DFT results

formula & space group & method & result \\
\hline
Ca1 Se2 Zr1 & P6$_{3}$/mmc, No. 194 & SevenNet-l3i5 (machine-learned potential) & volume per atom 23.0 Å³ per atom \\
Mg1 O6 Te1 Ti1 & P312, No. 149 & GGA-PBEsol & formation enthalpy -2.12 eV atom⁻¹ \\